Computed values

ωB97M-V//ωB97X-D3(BJ) run on gas-phase dissociative ionization e⁻ + Nb(NtBu)Cl3 → Nb(NtBu)Cl2 + Cl⁺ + 2 e⁻ (remark: not checked against measurements) finished: thermochemical threshold energy at 0 K = 17.50 eV